Computed values

Co<sub>2</sub>SiGe (No. 123); DFT-PBEsol; average volume per atom: 11.2 Å³ per atom
CrNaF<sub>4</sub> (No. 10); PBE+U; net magnetic moment μ: 0.50 μB/atom
Cr<sub>2</sub>Nb<sub>2</sub>CN (No. 99); SevenNet-l3i5 (machine-learned potential) (remark: without LO-TO splitting); highest phonon wavenumber at q = 0 (without LO–TO splitting): 670 1/cm
3R-MoSSe (No. 160), two-dimensional (2D) nanosheet, 2L; DFT (LDA); cleavage energy E<sub>cl</sub>: 0.35 J/m2